compound, space group, method, phonon contribution to the basal-plane electrical resistivity at 300 K [μΩ cm], 300 K lattice-scattering resistivity along c [μΩ cm], λep, mean free path of electrons at 300 K [nm], expt.
RuIr intermetallic, No. 164, DFT-PBEsol, 7.648, 9.248, 0.416, 7.248, -
hcp Zn, No. 194, DFT-PBEsol, 5.200, 5.812, 0.390, 18.43, "resistivity = 5.83 μΩ cm (hexagonal, in the basal plane), resistivity = 6.1 μΩ cm (hexagonal, single crystal, along c, 298 K), electron–phonon coupling constant = 0.38 (by McMillan's formula, from measured Tc with mu* = 0.13)"